DFT results

According to r2SCAN, actinium phosphide [P6_3/mmc] has a ρ_calc of 6.79 g/cm^3, an energy above the convex hull of competing phases of 36 meV/atom and an atomization energy per atom of 5.17 eV per atom.
At the r2SCAN+rVV10 level, chalcopyrite MgSnAs2 [I-42d] shows a ρ_calc of 4.44 g/cm^3, an energy above the convex hull of competing phases of -24 meV/atom and an atomization energy per atom of 3.25 eV per atom.
According to r2SCAN+U, AgCu2O12Pb2V3 [I4_1/a] has a ρ_calc of 6.37 g/cm^3 and an energy above the convex hull of competing phases of 25 meV/atom.
According to LDA, BaGa2LiN2NaO2 [P2/m] has a ρ_calc of 5.42 g/cm^3 and an energy above the convex hull of competing phases of 26 meV/atom.
At the r2SCAN+U level, CaCu2O3 [Pmma] shows a ρ_calc of 5.02 g/cm^3.
According to r2SCAN+rVV10, AgHg2InS4 [I-42m] has a ρ_calc of 6.27 g/cm^3, an energy above the convex hull of competing phases of 23 meV/atom and an atomization energy per atom of 2.83 eV per atom.
According to LDA, Er3MgHg4 [Im-3m] has a ρ_calc of 12.44 g/cm^3 and a density of states at the Fermi level of 0.36 per eV per atom.
According to r2SCAN, Ta3WNi4B4 [Pmm2] has a ρ_calc of 12.85 g/cm^3, an energy above the convex hull of competing phases of 51 meV/atom, an atomization energy per atom of 6.82 eV per atom and a density of states at the Fermi level of 0.25 per eV per atom.
According to r2SCAN, GeRe2Si [P-6m2] has a ρ_calc of 13.33 g/cm^3, an energy above the convex hull of competing phases of 209 meV/atom, an atomization energy per atom of 5.81 eV per atom and a density of states at the Fermi level of 0.29 per eV per atom.
At the r2SCAN+rVV10 level, BCF4NO3 [P2_1/m] shows a ρ_calc of 2.11 g/cm^3, an energy above the convex hull of competing phases of 27 meV/atom and an atomization energy per atom of 4.89 eV per atom.
At the r2SCAN level, Tl4SrTe3 [I4/mcm] shows a ρ_calc of 7.81 g/cm^3, an energy above the convex hull of competing phases of 10 meV/atom and an atomization energy per atom of 2.89 eV per atom.
According to r2SCAN, B4ScV [P6/mmm] has a ρ_calc of 4.39 g/cm^3, an energy above the convex hull of competing phases of -32 meV/atom, an atomization energy per atom of 6.44 eV per atom and a density of states at the Fermi level of 0.21 per eV per atom.
At the r2SCAN level, AgBa3HgKSb2 [Pmm2] shows a ρ_calc of 5.75 g/cm^3, an energy above the convex hull of competing phases of 78 meV/atom and an atomization energy per atom of 2.75 eV per atom.
According to r2SCAN, Sr3Ca2Ge2N6 [C2/m] has a ρ_calc of 4.46 g/cm^3, an energy above the convex hull of competing phases of -17 meV/atom and an atomization energy per atom of 4.42 eV per atom.
At the optB86b-vdW level, Nb3As2Te2 [R-3m] shows a ρ_calc of 7.62 g/cm^3, an energy above the convex hull of competing phases of 47 meV/atom and a density of states at the Fermi level of 0.62 per eV per atom.
At the r2SCAN level, AsCsO3Sr [P3] shows a ρ_calc of 4.53 g/cm^3 and an atomization energy per atom of 4.51 eV per atom.
According to r2SCAN+rVV10, PbS3SeSr3 [P4/mmm] has a ρ_calc of 4.82 g/cm^3, an energy above the convex hull of competing phases of 20 meV/atom and an atomization energy per atom of 4.62 eV per atom.
At the PBEsol level, GaOSc3 [Pm-3m] shows a ρ_calc of 4.60 g/cm^3, an energy above the convex hull of competing phases of -66 meV/atom and a density of states at the Fermi level of 0.57 per eV per atom.
At the r2SCAN+rVV10 level, Hg7Se2 [P-4m2] shows a ρ_calc of 10.85 g/cm^3, an energy above the convex hull of competing phases of 126 meV/atom, an atomization energy per atom of 1.16 eV per atom and a density of states at the Fermi level of 0.43 per eV per atom.
At the r2SCAN level, Ba2HfO6Ta [Fm-3m] shows a ρ_calc of 8.59 g/cm^3, an energy above the convex hull of competing phases of 37 meV/atom, an atomization energy per atom of 6.93 eV per atom and a density of states at the Fermi level of 0.21 per eV per atom.
At the r2SCAN level, BeSnP2 [I-42d] shows a ρ_calc of 3.96 g/cm^3, an energy above the convex hull of competing phases of 5 meV/atom and an atomization energy per atom of 3.75 eV per atom.
At the r2SCAN level, Be2F8Li3Na [Pmma] shows a ρ_calc of 2.56 g/cm^3 and an atomization energy per atom of 4.74 eV per atom.
According to PBEsol, AsIr2Li [Fm-3m] has a ρ_calc of 15.07 g/cm^3 and a density of states at the Fermi level of 0.18 per eV per atom.
At the r2SCAN+rVV10 level, CsF5GaLi [C2/c] shows a ρ_calc of 4.30 g/cm^3, an energy above the convex hull of competing phases of 25 meV/atom and an atomization energy per atom of 4.32 eV per atom.